crystal  method  remark  result
Cl_O in amorphous In-Ga-Zn-O (In:Ga:Zn = 5:1:3)  HSE06 (relaxed in HSE06)  a learned potential made the glass; not checked against measurements; the sites that gave a value needn't be typical  standard deviation over sites of the reaction energy of filling the O vacancy (from ½Cl2, charge 0 when empty and +1 when filled, Fermi level at the conduction band minimum) 0.69 eV; standard deviation over sites of the reaction energy of filling the O vacancy (from ½Cl2, charge +2 when empty and +1 when filled, Fermi level at the conduction band minimum) 1.00 eV
Cl_O in amorphous Ga-Zn oxide (Ga:Zn = 5:1)  HSE06  a learned potential made the glass; not checked against measurements  standard deviation over sites of the reaction energy of filling the O vacancy (from ½Cl2, charge 0 when empty and +1 when filled, Fermi level at the conduction band minimum) 0.67 eV